| Formula | Space group | Theory | Result |
|---|---|---|---|
| Ca₂MnAlO₅ | Ima2, no. 46 | r2SCAN+U | calculated band gap 0.0 eV |
| LiVCl₃ | P-3m1, no. 164 | DFT-PBE | volume 32 Å³ per atom |
| Ho₆Bi₂ON | Fm-3m, no. 225 | DFT (r2SCAN) | volume 22 Å³ per atom |
| chalcopyrite silver thioaluminate | I-42d, no. 122 | DFT (r2SCAN) | energy of formation -0.9 eV per atom |
| MnNb2S4 | C2 | r2SCAN+rVV10 | energy of formation -1.1 eV per atom |
| dirubidium manganese tetrachloride | P2₁/m, no. 11 | DFT-PBE | net moment 0.0 μB per atom |
| Gd₁₀Mg₄Zn₅ | I4/m, no. 87 | DFT (r2SCAN) | net moment 4.1 μB per atom |
| Ca₂PCl | R-3m, no. 166 | r2SCAN+rVV10 | density 2.43 g/cm³; energy above competing phases 17 meV/atom; cohesive energy 4.28 eV/atom |